LDA (VWN) gives a neutral magnesium-on-antimony antisite (Mg_Sb) in trigonal Pd3Mg2Sb (P-3m1) (supercell size: 36 atoms) a density of states within about 0.4 eV of the Fermi level of 0.367 states/eV per atom.
vdW-DF2 gives monoclinic In2Cu9Mg (C2/m) a density of states within about 0.4 eV of the Fermi level of 0.355 states/eV per atom.
MS-PBEl predicts that a neutral missing nitrogen atom (v_N) (6-fold site) in cubic Zr6ScN8 (Fm-3m) (supercell size: 30 atoms) has a density of states within about 0.4 eV of the Fermi level of 0.176 states/eV per atom.
PBEsol gives cubic W5Nb11 (Pm-3m) a density of states within about 0.4 eV of the Fermi level of 0.976 states/eV per atom.
PBEsol predicts that LaY3Pd12 (P4/mmm) has a density of states within about 0.4 eV of the Fermi level of 0.562 states/eV per atom.
HSE03 gives a gold atom occupying a zinc lattice site (Au_Zn) (site 1 of 3) in tetragonal Zn11Yb (I41/amd) (site fraction 1/22) (remark: doubtful) a density of states within about 0.4 eV of the Fermi level of 0.182 states/eV per atom.
LDA predicts that Sr2RuGa6 (P-3) has a density of states within about 0.4 eV of the Fermi level of 0.460 states/eV per atom.
PBEsol gives Hg substituting for Au in PdAu (R-3m) (1 in 16) a density of states within about 0.4 eV of the Fermi level of 0.691 states/eV per atom.
HSE12 predicts that a thallium atom occupying a gallium lattice site (Tl_Ga) in tetragonal GaZnHf4 (P4/mcc) (site fraction 1/4) has a density of states within about 0.4 eV of the Fermi level of 0.637 states/eV per atom.
r²SCAN predicts that a freestanding sheet of Ta2ZrHfSe8 has a density of states within about 0.4 eV of the Fermi level of 0.391 states/eV per atom.
r2SCAN+rVV10 gives a neutral molybdenum-on-platinum antisite (Mo_Pt) (site 5 of 5) in tetragonal Pt14CoMo (P4/mmm) (supercell size: 32 atoms) a density of states within about 0.4 eV of the Fermi level of 0.932 states/eV per atom, a spin polarisation near the Fermi level of -3.35 %, a net spin moment of the cell of 6.881 μB and a largest spin moment on one atom of 2.349 μB.
r²SCAN gives tetragonal Mo8TiHf3 (P-4m2) a density of states within about 0.4 eV of the Fermi level of 0.560 states/eV per atom.
HSE06 predicts that SrMg8Zn4 (C2/m) (remark: doubtful) has a density of states within about 0.4 eV of the Fermi level of 0.328 states/eV per atom.
r²SCAN gives a gallium atom occupying a cobalt lattice site (Ga_Co) in cubic AlCoSi (F-43m) (site fraction 1/8) a density of states within about 0.4 eV of the Fermi level of 0.525 states/eV per atom.
LDA predicts that a gallium atom occupying a platinum lattice site (Ga_Pt) (next to 6 Te) in rhombohedral Pt2Te3 (R-3m) (doped with 25% gallium) has a density of states within about 0.4 eV of the Fermi level of 0.456 states/eV per atom.
r²SCAN predicts that Mn substituting for Pt in Pt3In7 (Im-3m) (1 in 12) has a density of states within about 0.4 eV of the Fermi level of 0.270 states/eV per atom, a spin polarisation near the Fermi level of -15.45 % and a largest spin moment on one atom of 3.814 μB.
PBEsol predicts that tetragonal Nb4HfN5 (I4/m) has a density of states within about 0.4 eV of the Fermi level of 0.312 states/eV per atom.
r²SCAN gives a neutral hafnium-on-zirconium antisite (Hf_Zr) in hexagonal Nb2ZrHfN4 (P-6m2) (supercell size: 32 atoms) a density of states within about 0.4 eV of the Fermi level of 0.360 states/eV per atom.
HSE06 predicts that a neutral missing palladium atom (v_Pd) (4-fold site) in tetragonal Al4AgPd3Y2 (P-4m2) (supercell size: 30 atoms) has a density of states within about 0.4 eV of the Fermi level of 0.500 states/eV per atom.
PBEsol predicts that V4Cr (R-3m) has a density of states within about 0.4 eV of the Fermi level of 1.317 states/eV per atom.
SCAN+rVV10 predicts that Pd has a density of states within about 0.4 eV of the Fermi level of 1.745 states/eV per atom.
r²SCAN predicts that orthorhombic BiHf9Si5 (Cmmm) (close dopant pair) has a density of states within about 0.4 eV of the Fermi level of 0.560 states/eV per atom and an interaction energy of the pair (negative for attraction) of 0.134 eV.
HISS gives the neutral lithium interstitial (Li_i) in triclinic Ge5Si5C2 (P1) (supercell size: 48 atoms) a density of states within about 0.4 eV of the Fermi level of 0.082 states/eV per atom.
PBEsol gives a germanium atom occupying an aluminum lattice site (Ge_Al) in rhombohedral Al3VZr2 (R-3m) (site fraction 1/12) a density of states within about 0.4 eV of the Fermi level of 0.893 states/eV per atom.
MN15-L gives tetragonal Zn4Ag4Li (I4/mmm) a density of states within about 0.4 eV of the Fermi level of 0.254 states/eV per atom.
PBEsol predicts that a zirconium atom occupying a titanium lattice site (Zr_Ti) in monoclinic Nb5Ti (C2/m) (site fraction 1/4) has a density of states within about 0.4 eV of the Fermi level of 1.435 states/eV per atom.
MGGAC predicts that a neutral missing zinc atom (v_Zn) (next to 4 Hf and 4 Zn) in cubic Zn2PdHf (F-43m) (supercell size: 32 atoms) has a density of states within about 0.4 eV of the Fermi level of 0.457 states/eV per atom.
GAM predicts that a neutral missing sulfur atom (v_S) (site 1 of 2) in monoclinic PtLa4SeS2 (P2/m) (supercell size: 32 atoms) has a density of states within about 0.4 eV of the Fermi level of 1.299 states/eV per atom.
r2SCAN+SOC gives a silver atom occupying a gold lattice site (Ag_Au) (site 2 of 2) in monoclinic Au4Ta (C2/m) (site fraction 1/24) a density of states within about 0.4 eV of the Fermi level of 0.602 states/eV per atom.
r²SCAN predicts that a gold atom occupying an iron lattice site (Au_Fe) in tetragonal PtRh6Fe (P4/mmm) (site fraction 1/4) has a density of states within about 0.4 eV of the Fermi level of 1.256 states/eV per atom, a spin polarisation near the Fermi level of 2.38 %, a net spin moment of the cell of 4.999 μB and a largest spin moment on one atom of 3.409 μB.
PBEsol predicts that a tin atom occupying an indium lattice site (Sn_In) in cubic InNi4Zr (F-43m) (doped with 25% tin) has a density of states within about 0.4 eV of the Fermi level of 0.852 states/eV per atom.
BLYP predicts that tetragonal ZnLa4Mg (P4/mmm) has a density of states within about 0.4 eV of the Fermi level of 1.318 states/eV per atom.